{"compound": "Ba₂CrNbO₆", "space_group": "Fm3̄m, No. 225", "method": "DFT-HSE06", "remark": "not the ground state", "theoretical bandgap energy [eV]": 3.53}
{"compound": "La₄BiAsPTe", "space_group": "P2/m, No. 10", "method": "OFR2", "theoretical bandgap energy [eV]": 0.00}
{"compound": "Pt₂Cu₅Ge", "space_group": "Pbam, No. 55", "method": "DFT-HSE06", "theoretical bandgap energy [eV]": 0.00}
{"compound": "Zr4CuC2N", "space_group": "R-3m", "system": "(11-20) surface, 6.6 Å film", "method": "DFT-r2SCAN", "theoretical bandgap energy [eV]": 0.00}